First-principles data

When the $\mathrm{N_{O}}$-$\mathrm{Cu_{i}}$ complex in corundum (aluminium oxide) (charge +3, spin 3/2, about C1 symmetry) is calculated with DFT-HSE06, the total spin-up minus spin-down population of the Al atoms is 0.02 electrons, the total spin-up minus spin-down population of the Cu atoms is 0.94 electrons, the total spin-up minus spin-down population of the N atoms is 1.06 electrons and the total spin-up minus spin-down population of the O atoms is 0.97 electrons.